Calculated properties

| Compound | Symmetry | Theory | Result | expt. |
|---|---|---|---|---|
| Ra2ZnP2 | Ibam, orthorhombic | r²SCAN+rVV10 shifted to the HSE06 gap | RI (long-wavelength limit) 2.93; optical permittivity ε_opt 8.57; real refractive index (589 nm) 3.55; birefringence in the long-wavelength limit 0.190; birefringence at 589 nm 0.365; direct absorption onset at α = 1 μm⁻¹ 1.61 eV | - |
| NaEuCu2F8 | I422, tetragonal | r²SCAN shifted to the HSE06 gap | RI (long-wavelength limit) 1.54; optical permittivity ε_opt 2.37; real refractive index (589 nm) 1.56; birefringence in the long-wavelength limit 0.039; birefringence at 589 nm 0.045; reciprocal dispersive power 32 | - |
| K2CeYS4 | P2/m, monoclinic | r²SCAN+rVV10 shifted to the HSE06 gap | RI (long-wavelength limit) 2.00; optical permittivity ε_opt 4.01; real refractive index (589 nm) 2.06; birefringence in the long-wavelength limit 0.093; birefringence at 589 nm 0.109; reciprocal dispersive power 23 | - |
| K2NiP2O6 | R-3m, rhombohedral | r²SCAN+U shifted to the HSE06 gap | RI (long-wavelength limit) 1.71; optical permittivity ε_opt 2.93; real refractive index (589 nm) 1.73; birefringence in the long-wavelength limit 0.015; birefringence at 589 nm 0.013; reciprocal dispersive power 47 | - |
| Rb5CuCl6 | C2/m | r²SCAN+rVV10 shifted to the HSE06 gap | RI (long-wavelength limit) 1.57; optical permittivity ε_opt 2.45; real refractive index (589 nm) 1.58; birefringence in the long-wavelength limit 0.026; birefringence at 589 nm 0.027; reciprocal dispersive power 47 | - |
| Mg3Si2As4 | C2/c | r²SCAN shifted to the HSE06 gap | RI (long-wavelength limit) 3.47; optical permittivity ε_opt 12.0; real refractive index (589 nm) 4.31; birefringence in the long-wavelength limit 0.304; birefringence at 589 nm 0.452; direct absorption onset at α = 1 μm⁻¹ 1.79 eV | - |
| Ba5Ir2O9 | P321, trigonal | r²SCAN shifted to the HSE06 gap | RI (long-wavelength limit) 2.29; optical permittivity ε_opt 5.24; real refractive index (589 nm) 2.38; birefringence in the long-wavelength limit 0.414; birefringence at 589 nm 0.837; direct absorption onset at α = 1 μm⁻¹ 1.68 eV | - |
| C10H5FO3 | P-1, triclinic | r²SCAN+rVV10 shifted to the HSE06 gap | RI (long-wavelength limit) 1.92; optical permittivity ε_opt 3.68; real refractive index (589 nm) 2.05; birefringence in the long-wavelength limit 0.709; birefringence at 589 nm 0.918; reciprocal dispersive power 6.2 | - |
| LaY3Mo4O14 | P-1, triclinic | r²SCAN+U shifted to the HSE06 gap | RI (long-wavelength limit) 2.39; optical permittivity ε_opt 5.72; real refractive index (589 nm) 2.32; birefringence in the long-wavelength limit 0.120; birefringence at 589 nm 0.141; direct absorption onset at α = 1 μm⁻¹ 1.17 eV | - |
| Y3Si2O6Cl5 | C2/m | r²SCAN shifted to the HSE06 gap | RI (long-wavelength limit) 1.72; optical permittivity ε_opt 2.97; real refractive index (589 nm) 1.75; birefringence in the long-wavelength limit 0.044; birefringence at 589 nm 0.049; reciprocal dispersive power 46 | - |
| Y5GaS9 | P-1 | r²SCAN+rVV10 shifted to the HSE06 gap | RI (long-wavelength limit) 2.32; optical permittivity ε_opt 5.38; real refractive index (589 nm) 2.45; birefringence in the long-wavelength limit 0.039; birefringence at 589 nm 0.045; reciprocal dispersive power 13 | - |
| Li4ZnMnO6 | C2, monoclinic | r²SCAN+U shifted to the HSE06 gap | RI (long-wavelength limit) 3.39; optical permittivity ε_opt 11.5; real refractive index (589 nm) 2.26; birefringence in the long-wavelength limit 0.654; birefringence at 589 nm 0.427; direct absorption onset at α = 1 μm⁻¹ 1.32 eV | - |
| Cs2KTlCl4 | P2/m, monoclinic | r²SCAN+rVV10 shifted to the HSE06 gap | RI (long-wavelength limit) 1.69; optical permittivity ε_opt 2.87; real refractive index (589 nm) 1.72; birefringence in the long-wavelength limit 0.007; birefringence at 589 nm 0.008; reciprocal dispersive power 32 | - |
| LaInTe2 | R3m | r²SCAN+rVV10 shifted to the HSE06 gap | RI (long-wavelength limit) 3.13; optical permittivity ε_opt 9.78; real refractive index (589 nm) 4.00; birefringence in the long-wavelength limit 0.243; birefringence at 589 nm 0.616; direct absorption onset at α = 1 μm⁻¹ 1.86 eV | - |
| spinel Y2MgTe4 | - | r²SCAN shifted to the HSE06 gap+SOC | RI (long-wavelength limit) 2.64; optical permittivity ε_opt 6.98; real refractive index (589 nm) 3.06; direct absorption onset at α = 1 μm⁻¹ 2.14 eV; computed absorption onset relative to the band gap 1.12 eV; direct absorption onset at α = 10 μm⁻¹ 2.60 eV | - |
| Ag2SiSe3 | P21/c, monoclinic | r²SCAN shifted to the HSE06 gap | RI (long-wavelength limit) 2.61; optical permittivity ε_opt 6.84; real refractive index (589 nm) 2.95; birefringence in the long-wavelength limit 0.028; birefringence at 589 nm 0.042; direct absorption onset at α = 1 μm⁻¹ 2.05 eV | - |
| BeCr2PaO6 | P1, triclinic | r²SCAN+U shifted to the HSE06 gap | RI (long-wavelength limit) 2.19; optical permittivity ε_opt 4.80; real refractive index (589 nm) 2.28; birefringence in the long-wavelength limit 0.083; birefringence at 589 nm 0.136; reciprocal dispersive power 13 | - |
| strontium pyrotantalate | Cmcm, orthorhombic | r²SCAN shifted to the HSE06 gap | RI (long-wavelength limit) 1.99; optical permittivity ε_opt 3.95; real refractive index (589 nm) 2.03; birefringence in the long-wavelength limit 0.048; birefringence at 589 nm 0.052; reciprocal dispersive power 33 | - |
| AgZnCl3 | C2/c, monoclinic | r²SCAN+rVV10 shifted to the HSE06 gap | RI (long-wavelength limit) 1.84; optical permittivity ε_opt 3.40; real refractive index (589 nm) 1.88; birefringence in the long-wavelength limit 0.017; birefringence at 589 nm 0.019; reciprocal dispersive power 35 | - |
| K2GeF4 | Cmcm, orthorhombic | r²SCAN shifted to the HSE06 gap | RI (long-wavelength limit) 1.56; optical permittivity ε_opt 2.45; real refractive index (589 nm) 1.62; birefringence in the long-wavelength limit 0.188; birefringence at 589 nm 0.289; reciprocal dispersive power 11 | - |
| RuBr3Cl | Cmcm, orthorhombic | r²SCAN+rVV10 shifted to the HSE06 gap | RI (long-wavelength limit) 2.69; optical permittivity ε_opt 7.23; real refractive index (589 nm) 3.50; birefringence in the long-wavelength limit 0.438; birefringence at 589 nm 0.874; direct absorption onset at α = 1 μm⁻¹ 1.86 eV | - |
| C17H15NO4 | P1, triclinic | r²SCAN+rVV10 shifted to the HSE06 gap | RI (long-wavelength limit) 1.81; optical permittivity ε_opt 3.29; real refractive index (589 nm) 1.88; birefringence in the long-wavelength limit 0.389; birefringence at 589 nm 0.468; reciprocal dispersive power 15 | - |
| strontium selenite | Pnma, orthorhombic | r²SCAN shifted to the HSE06 gap | RI (long-wavelength limit) 1.83; optical permittivity ε_opt 3.36; real refractive index (589 nm) 1.86; birefringence in the long-wavelength limit 0.071; birefringence at 589 nm 0.077; reciprocal dispersive power 39 | - |
| SmAsO4 | I41/amd | r²SCAN shifted to the HSE06 gap | RI (long-wavelength limit) 1.79; optical permittivity ε_opt 3.21; real refractive index (589 nm) 1.81; birefringence in the long-wavelength limit 0.084; birefringence at 589 nm 0.087; reciprocal dispersive power 56 | - |
| CaZrO3 | P4mm | r²SCAN shifted to the HSE06 gap | RI (long-wavelength limit) 1.92; optical permittivity ε_opt 3.70; real refractive index (589 nm) 1.96; birefringence in the long-wavelength limit 0.001; birefringence at 589 nm 0.001; reciprocal dispersive power 40 | CaZrO3 (orthorhombic perovskite, Pnma): refractive index 2.06 (at 589 nm, greatest principal value) |
| KScBr4 | C2/c, monoclinic | r²SCAN+rVV10 shifted to the HSE06 gap | RI (long-wavelength limit) 1.83; optical permittivity ε_opt 3.35; real refractive index (589 nm) 1.88; birefringence in the long-wavelength limit 0.068; birefringence at 589 nm 0.083; reciprocal dispersive power 22 | - |
| cerium scandate | Pnma, orthorhombic | r²SCAN+U shifted to the HSE06 gap | RI (long-wavelength limit) 2.04; optical permittivity ε_opt 4.15; real refractive index (589 nm) 2.08; birefringence in the long-wavelength limit 0.030; birefringence at 589 nm 0.029; reciprocal dispersive power 37 | - |
| Na3Ba3Bi2As | P-62m, hexagonal | r²SCAN+rVV10 shifted to the HSE06 gap | RI (long-wavelength limit) 3.03; optical permittivity ε_opt 9.20; real refractive index (589 nm) 3.80; birefringence in the long-wavelength limit 0.034; birefringence at 589 nm 0.504; direct absorption onset at α = 1 μm⁻¹ 1.25 eV | - |
| defect chalcopyrite zinc gallium telluride | I-4, tetragonal | r²SCAN+rVV10 shifted to the HSE06 gap | RI (long-wavelength limit) 2.98; optical permittivity ε_opt 8.85; real refractive index (589 nm) 3.50; birefringence in the long-wavelength limit 0.001; birefringence at 589 nm 0.048; direct absorption onset at α = 1 μm⁻¹ 2.08 eV | - |
| CsIn2NpI6 | R3, rhombohedral | r²SCAN+rVV10 shifted to the HSE06 gap | RI (long-wavelength limit) 2.05; optical permittivity ε_opt 4.19; real refractive index (589 nm) 2.15; birefringence in the long-wavelength limit 0.006; birefringence at 589 nm 0.008; reciprocal dispersive power 14 | - |
| BaMn2Fe4O11 | Cc | r²SCAN+U shifted to the HSE06 gap | RI (long-wavelength limit) 2.39; optical permittivity ε_opt 5.71; real refractive index (589 nm) 2.55; birefringence in the long-wavelength limit 0.150; birefringence at 589 nm 0.168; direct absorption onset at α = 1 μm⁻¹ 2.78 eV | - |
| Ba2CdAsP | Cmc21, orthorhombic | r²SCAN+rVV10 shifted to the HSE06 gap | RI (long-wavelength limit) 2.99; optical permittivity ε_opt 8.96; real refractive index (589 nm) 3.64; birefringence in the long-wavelength limit 0.006; birefringence at 589 nm 0.259; direct absorption onset at α = 1 μm⁻¹ 1.49 eV | - |